Computed values

r2SCAN+U gives RaFeO₃ [#160] a first-neighbor distance r(Fe–O) of 1.81 angstrom and a first-neighbor distance r(Ra–O) of 2.91 angstrom.
r²SCAN predicts that Co₃Pt₅ [#65] has a first-neighbor distance r(Co–Pt) of 2.63 angstrom and a dNN(Pt–Pt) of 2.71 angstrom.
r²SCAN gives Ag₂Te₄O₁₁ [#2] a first-neighbor distance r(Te–O) of 1.89 angstrom and a first-neighbor distance r(Ag–O) of 2.43 angstrom.
r²SCAN predicts that Y10Si6B [P-31m] has a first-neighbor distance r(Y–B) of 2.55 angstrom and a first-neighbor distance r(Y–Si) of 2.94 angstrom.
r2SCAN+rVV10 gives Ba₂CdAsP [#36] a first-neighbor distance r(Cd–As) of 2.73 angstrom, a first-neighbor distance r(Cd–P) of 2.79 angstrom and a first-neighbor distance r(Ba–As) of 3.17 angstrom.
r²SCAN predicts that CaAgAl2 [R-3m] has a first-neighbor distance r(Ag–Al) of 2.70 angstrom, a first-neighbor distance r(Ca–Ag) of 3.23 angstrom and a first-neighbor distance r(Ca–Al) of 3.24 angstrom.
r²SCAN predicts that Ca2CeThN4 [P2/m] has a first-neighbor distance r(Ce–N) of 2.43 angstrom, a first-neighbor distance r(Th–N) of 2.47 angstrom and a first-neighbor distance r(Ca–N) of 2.61 angstrom.
r2SCAN+U gives KLiPuO3 [P21/m] a first-neighbor distance r(Li–O) of 1.88 angstrom, a first-neighbor distance r(Pu–O) of 2.13 angstrom and a first-neighbor distance r(K–O) of 2.81 angstrom.
r²SCAN predicts that ScTi2Al5 [I4/mmm] has a first-neighbor distance r(Ti–Al) of 2.76 angstrom and a first-neighbor distance r(Sc–Al) of 2.83 angstrom.
r²SCAN gives MgRu₂Si₂ [#127] a first-neighbor distance r(Ru–Si) of 2.48 angstrom and a first-neighbor distance r(Mg–Si) of 2.70 angstrom.
r2SCAN+rVV10 predicts that Nb₂NiS₆ [#12] has a first-neighbor distance r(Ni–S) of 2.18 angstrom and a first-neighbor distance r(Nb–S) of 2.47 angstrom.
r2SCAN+rVV10 gives Sr₄AsCl₅ [#12] a first-neighbor distance r(Sr–Cl) of 2.88 angstrom and a first-neighbor distance r(Sr–As) of 3.06 angstrom.